Q: What does r²SCAN give for Rh2SbTe2 (P63/mmc)?
A: The magnetization M is 0.00 μB per atom.

Task: estimate the HSE06 result for Mg3Al2O6 (C2/m).
Answer: magnetization M 0.00 μB per atom

Q: What does r²SCAN give for SrCaPd2H4 (P4mm)?
A: The magnetization M is 0.00 μB per atom.

Task: estimate the r²SCAN result for Hf2Be2Zn (Cmmm).
Answer: magnetization M 0.00 μB per atom

Q: What does r²SCAN give for Mg2PdP (Fm-3m)?
A: The magnetization M is 0.00 μB per atom.

Q: What does r²SCAN give for TcIrAl2 (Fm-3m)?
A: The magnetization M is 0.00 μB per atom.

Task: estimate the r2SCAN+rVV10 result for double perovskite Ba2ScNbO6 (Fm-3m).
Answer: magnetization M 0.00 μB per atom

Q: What does r2SCAN+rVV10 give for KAu2P (P4/nmm)?
A: The magnetization M is 0.00 μB per atom.

Task: estimate the r²SCAN result for PdBr2 (Pnnm).
Answer: magnetization M 0.00 μB per atom

Q: What does r²SCAN give for LaRuSi (P4/nmm)?
A: The magnetization M is 0.00 μB per atom.

Task: estimate the r2SCAN+rVV10 result for NaLi2Zn3P3 (Imm2).
Answer: magnetization M 0.00 μB per atom

Task: estimate the r²SCAN result for ReCo2Al3Ge2 (P-1).
Answer: magnetization M 0.10 μB per atom

Q: What does PBEsol give for Ta2O5 (I-4)?
A: The magnetization M is 0.00 μB per atom.

Q: What does HSE06 give for KLiCuF5 (Amm2)?
A: The magnetization M is 0.00 μB per atom.

Q: What does r²SCAN give for Ca3MgHg4 (Im-3m)?
A: The magnetization M is 0.00 μB per atom.

Task: estimate the r2SCAN+rVV10 result for CsTl3(TeO3)2 (P21).
Answer: magnetization M 0.00 μB per atom